Simulation summary

DFT-LDA gives ZrHfCN [No. 160] an E_f of -1.78 eV per atom.

revPBE+D3(BJ) predicts that zinc-blende CdTe [F-43m] has a Hill-averaged shear modulus GH of 12.18 GPa, a VRH-averaged elastic modulus E of 33.43 GPa, an elastic stiffness constant C11 of 52.80 GPa, an elastic stiffness constant C12 of 38.93 GPa and an elastic stiffness constant C44 of 17.77 GPa. In the lab, CdTe (F-43m) shows a shear modulus of 14.2 GPa, a Young's modulus of 36.52 GPa (cubic), a C11 of 53.3 GPa (cubic, single crystal, 300 K, ultrasonic or resonance frequency), a C12 of 36.81 GPa (zincblende, 298 K) and a C44 of 20.95 GPa (zincblende, 77 K).

DFT (PBEsol) gives the titanium vanadium silicide TiVSi [No. 160] (at a pressure of 6 GPa) an average volume per atom of 14.7 A^3/atom.

HSE06@PBE gives the indium aluminum phosphide InAlP2 [No. 160] (using the GaAlP2 cell parameters) a calculated Eg of 1.79 eV. In experiments on Al0.5In0.5P (alloy, F-43m), the smallest direct gap is 2.61 eV (film, 6e+17 carriers per cm³, p-type cladding layer in laser structure, photoreflectance).